Al2HfO5 (space group Cmcm), interstitial Fe by the study of a defect (r2SCAN, against HSE06's band edges) => formation energy of the defect with the Fermi level at mid-gap, under growth conditions that favour it 1.10 eV, interstitial formation energy at mid-gap (elemental reference) 1.10 eV
Y2AlTe (space group Cmcm) by r2SCAN+rVV10 => calculated E_gap 0.00 eV